First-principles data

At the GGA-PBEsol level, a neutral germanium antisite on the silicon site (site 4 of 4) in orthorhombic ordered Ge0.3Si0.7 [Imm2] (30-atom cell, Si-rich) shows a formation energy of -0.06 eV.